First-principles data

With dielectric-dependent r2SCAN hybrid on r2SCAN geometries, we obtain for C-site Si at the C-core 90° partial (Shockley type, basal plane) in hexagonal SiC (#186) (4H polytype, Burgers vector 1/3⟨1-100⟩, line along ⟨11-20⟩, glide plane (0001), core structure: glide set, with the double-period reconstruction, one defect per 12.3 Å of line) (remark: the same calculation in r2SCAN missed its lab check in Si) an Eb to the dislocation (q = 0, Eb > 0 attractive) of 3.12 eV.
With r2SCAN meta-GGA, we obtain for gallium interstitial at the 30° Shockley partial in cubic Si (#227) (Burgers vector 1/6⟨112⟩, line along ⟨110⟩, glide plane (111), core structure: glide set, with its core atoms paired along the line, one defect per 15.4 Å of line) (remark: this method missed its lab check) an Eb to the dislocation (q = +1, Eb > 0 attractive) of 1.44 eV.